Crystal & Symmetry & System & Theory & Net magnetic moment [μB/atom] \\
\hline
VHfO$_{4}$ & No. 12 & - & r2SCAN+rVV10 & 0.17 \\
CuCo$_{3}$(11-20) surface & No. 166 & 7.4 Å thin film & r2SCAN meta-GGA & 1.38 \\
CrNbS$_{5}$ & No. 11 & two-dimensional structure, 2-layer stack & DFT (PBEsol) & 0.36 \\
Ni$_{5}$Fe$_{4}$Mn(101) surface & No. 83 & 8.9 Å thin film & BLYP & 1.81 \\